First-principles data

r2SCAN+rVV10 gives Zn and Hf co-doped wurtzite AlN (16.7% and 16.7% of cation sites, respectively) ((0001) film, -1% biaxial strain, Al32Zn8Hf8N48 SQS cell, homogeneous polarization switching via the h-BN-like structure) a mean anion displacement relative to the cations of 1.196 Å and an effective charge per anion over the polarisation reversal path of -2.94 e.

HSE06 ΔSCF gives a Si atom (bonded to 4 Si at 2.37 to 2.43 Å; 2.9 Å from the defect's centre; 2.1 Å into the Si from the interface) at interstitial H (charge -1; 1.0 Å into the Si from the interface) in a stack of Si(001)–Si4O5N2 interface (remark: atoms' shifts narrowly missed their lab check; one small model of the interface; a bond of the stack has broken; the frozen core made Si's shifts 12% too large in test molecules) a ΔBE (Si 2p, same atom, with defect minus without) of -0.50 eV.

DD-r2SCAN + one-dimensional multiphonon theory with HSE06 coupling gives a W–O defect pair (W_{In}–O_{i}) in indium gallium zinc oxide (P2/m) (cation-ordered structure, In site coordinated by 6 O, average distance 2.19 Å, total magnetic moment 1 μB for q = +2 and 0 μB for q = +1, metastable configuration for q = +2) (remark: one charge is never the lowest (negative U); the carrier changes its orbital on the way; from an extrapolated curve; other routes probably dominate; such values missed their lab check badly, and real capture can be far faster) a direct multiphonon hole capture cross-section at 300 K, charge state +1 of 1.1e-19 cm².

r2SCAN+rVV10 predicts that Y/P-substituted TiO2 with the α-PbO2 crystal structure (1 Ti-site Y and 1 Ti-site P per 16 f.u.) (most stable configuration found, fully relaxed cell, P1 symmetry) (remark: not checked against measurements; the α-PbO2-type cell is partly reconstructed; the α-PbO2-type cell's phonons weren't tested) has an average length of the bonds to yttrium of 2.248 Å, an Y-site ECoN of 6.1, an average length of the bonds to titanium of 1.931 Å, a Ti-site ECoN of 5.3, an average length of the bonds to phosphorus of 1.556 Å and a P-site ECoN of 4.

r2SCAN+rVV10 predicts that a bilayer of GaSe-type Ga2SSe (Se-Ga-Ga-S from the bottom) on ZrS2 sliding from AbC AccA to AbC BaaB stacking (anion positions in capital letters, lowest plane first, strained to remove the lattice mismatch) (remark: not checked against measurements) has an interlayer binding energy (in AbC AccA stacking) of 16.42 meV/Å², a sliding energy barrier per cell from AbC AccA stacking of 20.25 meV per unit cell, a ΔE/A for sliding out of AbC AccA stacking of 1.736 meV/Å^2 and a ΔEs per unit cell, starting from AbC BaaB stacking of 5.80 meV per unit cell.

r2SCAN on HSE06 geometries gives a Ca–Ta defect pair (Ca_{Zr}–Ta_{Zr}) in monoclinic zirconium oxide (charge 0, spin 1/2, about C1 symmetry, nucleus: Ca with 7 O at 2.25 to 2.41 Å, part of the defect, 2.28 Å from the atom with the most spin) (remark: this charge is never the stable one) a ⁴³Ca nuclear quadrupole coupling constant of 1.54 MHz and an integrated spin magnetization in the atom's Voronoi volume of -0.003 electrons.

RPBE//rev-vdW-DF2 predicts that AlI3(ads) → AlI2(ads) + I(ads) on Al-terminated Al3Ti(110), CH3CH(CH3)O-precovered at 3.6 nm⁻² (in-plane cell area 1.4 nm²) (remark: the saddle has no imaginary mode on a rigid slab; the layer rearranges into a higher form than its reference, and a lower one may exist; any barrier to entering the layer is left out; the top lies below the separated reactants or products) has a transition-state energy relative to the gas-phase reactant of 1.66 eV.

r2SCAN+rVV10 gives wurtzite GaN with Ca on 8.33% of the cation sites and Ti on 8.33% of the cation sites ((0001) film at -2% biaxial strain, one quasi-random Ga40Ca4Ti4N48 cell, lowest unconstrained path found for polarization reversal in 48 formula units) a VTS per cation of 23.40 Å^3, a c/a ratio at the transition state of 1.690 and a calculated band gap (at the transition state) of 2.00 eV.

transition-state theory on PBEsol with r2SCAN+rVV10's prefactor predicts that a single W adatom on Ta(110) with 0.25 ML Ir substituted into the top layer (remark: not checked against measurements; the added element's arrangement is assumed) has a surface-diffusion hop rate per path, lowest-barrier direction, 25 °C of 6e-20 s⁻¹, a surface-diffusion hop rate per path, lowest-barrier direction, 100 °C of 1.5e-13 s⁻¹, a surface-diffusion hop rate per path, lowest-barrier direction, 250 °C of 3e-06 s⁻¹ and a surface-diffusion hop rate per path, lowest-barrier direction, 400 °C of 0.033 s⁻¹.

HSE gives a C–H defect pair (C_{B}–H_{i}) in c-boron nitride (charge -1, spin 1/2, about Cs symmetry, nucleus: B with 4 N at 1.53 to 1.57 Å, 2.21 Å from the atom with the most spin, mean of 2 alike) (remark: this charge is never the stable one) a ¹¹B quadrupolar coupling constant CQ of -0.23 MHz, a η of 0.33, an integrated spin magnetization in the atom's Voronoi volume of 0.012 electrons, an atomic s spin population ρs (PAW sphere) of 0.001 electrons and a site-projected net spin of p character (PAW sphere) of 0.001 electrons.

HSE06-D3(BJ)//r2SCAN+rVV10 gives the etch step (*Si)2(*SiBr)SiBr + H(g) → (*Si)(*SiBr)SiHBr + *Si• (H• breaking the Si-Si back bond) on Si(100)-(2×1) passivated with one Br per dimer atom (two per dimer) (surface area of 1.18 nm² per cell) (remark: not checked against measurements) an initial-state adsorption energy E_ads (negative values indicate binding) of -0.03 eV and an energy change from the separated reactants to the product of -0.74 eV.

HISS predicts that H_i defect in amorphous In-Al-Zn oxide, cation ratio In:Al:Zn = 3:1:2 (site average) (remark: a learned potential made the glass; not checked against measurements; in r2SCAN it would probably ionise first at some sites; a larger cell would probably lower r2SCAN's barrier at most sites) has a lowest single-hop barrier from metal-bound H to hydroxyl, charge state -1 of 1.37 eV.

r2SCAN+rVV10 gives polar orthorhombic (Pca21) HfO2 with Nd on 6.25% of the cation sites and compensating vacancies on 1.56% of the O sites ((111) film at +2% biaxial strain, one quasi-random Hf30Nd2O63 cell, uniform polarization reversal with the polar and spacer layers swapping roles) (remark: not checked against measurements; another path to the same state is lower) an activation barrier for ferroelectric switching of 65.7 meV per formula unit.

GGA-PBEsol gives the 16-formula-unit anatase TiO2 cell containing 1 substitutional Gd_Ti and 1 interstitial H_i (most stable configuration found, fully relaxed, Pm symmetry, ideal anatase axes, a ≤ b) (remark: the same calculation in r2SCAN+rVV10 missed its lab check; functionals disagree on whether it's polar) a soft-mode frequency ωs in the a direction of 41 1/cm, a polar soft-mode frequency ωSM along b of 243 1/cm, a soft-mode wavenumber along c of 267 1/cm, a relative contribution of the soft mode to the lattice dielectric constant along a of 0.12, a fractional soft-mode contribution to ε_ion along b of 0.21 and a soft-mode fraction of the ionic dielectric constant along c of 0.17.

PBEsol on r2SCAN geometries gives Ga migration by the vacancy mechanism in IrSi (Pnma) (on Si's site, paired with a vacancy of Si, axes b < a < c) (remark: not checked against measurements) a solute–vacancy binding energy (positive = attractive) of 0.09 eV.

GGA-PBEsol predicts that the band of the bend of SH bonded to three Zn (the higher in wavenumber of 2 such; one mode per cell) at the reacting site before the step S-H* + HfCl4 → S-HfCl3* + HCl on H2S/zb-ZnS(110) (one molecule per top-layer Zn, 1/3 dissociated into SH and H) (in-plane cell area of 1.2 nm²) has an ω_harm of 617 1/cm.